[detailed balance with unit sticking on optB88-vdW//rev-vdW-DF2] [CH3][N]1[SiH]2[N]([CH3])[C]12[CH3] adsorbed on Ni(111) (remark: the same calculation in rev-vdW-DF2 missed its lab check on binding energies; some starts fell apart, so it may be short-lived): lg(k_des/s⁻¹) at T = 200 °C = -19.2, lg(k_des/s⁻¹) at T = 300 °C = -12.8, lg(k_des/s⁻¹) at T = 400 °C = -8.3
[detailed balance with unit sticking on r2SCAN+rVV10//rev-vdW-DF2] BCl3 adsorbed on the Rh(100) surface (remark: the same calculation in rev-vdW-DF2 missed its lab check on binding energies): lg(k_des/s⁻¹) at T = 200 °C = -4.5, lg(k_des/s⁻¹) at T = 300 °C = -0.9, lg(k_des/s⁻¹) at T = 400 °C = 1.6
[detailed balance with unit sticking on optB88-vdW//rev-vdW-DF2] Al(iPr-amd)(CH3)2 adsorbed on Co(0001), iPr-amd: N,N'-diisopropylacetamidinate (remark: the same calculation in rev-vdW-DF2 missed its lab check on binding energies; some starts fell apart, so it may be short-lived): lg(k_des/s⁻¹) at T = 200 °C = 5.2, lg(k_des/s⁻¹) at T = 300 °C = 7.5, lg(k_des/s⁻¹) at T = 400 °C = 9.1
[detailed balance with unit sticking on RPBE//rev-vdW-DF2] SiCl3I adsorbed on Mo/Si-terminated tetragonal MoSi2(110) (remark: the same calculation in rev-vdW-DF2 missed its lab check on binding energies): lg(k_des/s⁻¹) at T = 200 °C = 9.2, lg(k_des/s⁻¹) at T = 300 °C = 10.5, lg(k_des/s⁻¹) at T = 400 °C = 11.3
[detailed balance with unit sticking on optB88-vdW//rev-vdW-DF2] CH3C(CH2)OH adsorbed on the Ir(100) surface (remark: the same calculation in rev-vdW-DF2 missed its lab check on binding energies): lg(k_des/s⁻¹) at T = 200 °C = -0.3, lg(k_des/s⁻¹) at T = 300 °C = 2.9, lg(k_des/s⁻¹) at T = 400 °C = 5.1
[detailed balance with unit sticking on r2SCAN+rVV10//rev-vdW-DF2] Hacac adsorbed on Ni/Si-terminated NiSi(010) (axes b < a < c), Hacac: acetylacetone (enol) (remark: the same calculation in rev-vdW-DF2 missed its lab check on binding energies): lg(k_des/s⁻¹) at T = 200 °C = -9.4, lg(k_des/s⁻¹) at T = 300 °C = -4.3, lg(k_des/s⁻¹) at T = 400 °C = -0.7
[detailed balance with unit sticking on r2SCAN+rVV10//rev-vdW-DF2] Al(CH3CH(CH2)CH3)2F on the Al termination of Ni2Al3(10-11) (remark: the same calculation in rev-vdW-DF2 missed its lab check on binding energies): lg(k_des/s⁻¹) at T = 200 °C = -5.4, lg(k_des/s⁻¹) at T = 300 °C = -1.2, lg(k_des/s⁻¹) at T = 400 °C = 1.8
[detailed balance with unit sticking on RPBE//rev-vdW-DF2] CH3C(CH2)CH3 adsorbed on Al-terminated NiAl(100) (remark: the same calculation in rev-vdW-DF2 missed its lab check on binding energies): lg(k_des/s⁻¹) at T = 200 °C = 10.4, lg(k_des/s⁻¹) at T = 300 °C = 11.6, lg(k_des/s⁻¹) at T = 400 °C = 12.4